| compound | space group | case | functional | result |
|---|---|---|---|---|
| CuZn7Ni8O16 | C2/m | - | r2SCAN+U | crystal density 6.86 g/cm^3; decomposition energy (negative if stable) 68 meV atom⁻¹ |
| CaSnTeO₆ | P312, No. 149 | - | r2SCAN+rVV10 | volume 13.3 Å³/atom |
| SrIn₂P₂ | P6₃/mmc, No. 194 | Hᵢ | r2SCAN, against HSE06's band edges | formation energy of H_i⁺ at the VBM relative to H₂ gas 1.35 eV |
| Sr₃Ir | Pnma, No. 62 | - | r2SCAN+rVV10 | crystal density 5.43 g/cm^3; decomposition energy (negative if stable) 43 meV atom⁻¹; atomisation energy per atom 3.49 eV/atom; density of states at the Fermi level 0.54 per eV per atom |
| HoFeCo | Imma, No. 74 | - | DFT-r2SCAN | formation energy from the elements -0.14 eV/atom |
| Cu₇Al | Fm3̄m, No. 225 | - | DFT-r2SCAN | mean energy for a set of vacant lattice sites 1.05 eV |
| (010)-oriented NbSe₅ surface | Cmcm, No. 63 | - | r2SCAN+rVV10 | work function φ 4.44 eV |
| Ca₇Ti₈SnTe₈O₄₈ | P312, No. 149 | - | r2SCANh | net magnetic moment μ 0.00 μB/atom |
| Rb3NbTe2Se2 | Pnma | - | r2SCAN+rVV10 | formation energy from the elements -1.17 eV/atom |
| MgMnO₃ ilmenite | - | - | DFT-HSE06 | calculated smallest direct gap 4.31 eV; crystal density 4.41 g/cm^3; decomposition energy (negative if stable) 3 meV atom⁻¹ |
| Ca₂CuAg | Amm2, No. 38 | - | DFT-PBEsol | compression modulus 41 GPa |
| Sc₆Fe₈Ga₂B₃₂O | Cm, No. 8 | spin polarization neglected | DFT-r2SCAN | volume 8.6 Å³/atom |